DFT results

1. Mn2Ni3Ga in #65: r²SCAN heat of formation -0.33 eV per atom